Computed values

optB86b-vdW gives untwisted double-layer MoSe2 with staggered AbA BcB stacking order (εxx = εyy = -2%, atomic planes listed from the bottom, A/B/C for anions and a/b/c for cations) (remark: not checked against measurements) an electrostatic potential step (vacuum above minus below) of -44.3 mV, an interlayer shear mode of rigid layers of 17.0 cm-1, an interlayer breathing mode of rigid layers of 28.7 cm-1, a splitting of the top two valence bands at K of 48 meV and a mean electrostatic potential at the upper layer's atoms minus the lower's of -41.4 mV.
RPBE ΔSCF on r2SCAN+rVV10 geometries predicts that a C atom (in C2H6In; bonded to 3 H and In, and to Mo of the surface) of the adsorbed product of the step InMe3 → InMe2* + Me* on adsorbate-free Mo (110) facet (surface coverage 0.89 nm⁻²) (remark: not checked against measurements; the product may have lower forms) has a core-level C 1s binding-energy shift (relative to C bonded to 3 H and In in gaseous InMe3, after adding the adsorbate-free surface's work function) of -1.57 eV.